Calculated properties

Crystal & System & Functional & Remark & Transition level below conduction band (+2/0, between each charge's most stable site) [eV] \\
\hline
oxygen vacancy in low-density amorphous InGaZnO$_4$ (5.53 g/cm³) & 168-atom supercell, sample 6 & HISS & a learned potential made the glass; not checked against measurements; corrected for the glass's own relaxation & 0.37 \\